hydroxylated cubic bixbyite Y2O3(111) (3.1 bridging OH/nm²), surface Y atom (bonded to 5 O, and to Cl of the adsorbate; 1.5 Å below the adsorbate-free surface's top heavy atom) beside reacted MoO2Cl2 (split into ClMoO2 (on O and Y) and Cl (on Y)), adsorbed at a surface density of 0.52 × 10¹⁴ per cm²; PBEsol ΔSCF on r²SCAN+rVV10 geometries (remark: its lab check passed, but had no case like this; its calibration, in a metal, may not carry over; other products may be lower; less sure for a transition metal in a compound); core-level Y 3d5/2 binding energy (from the vacuum level of the adsorbate-free surface, calibrated to one measured line) 160.28 eV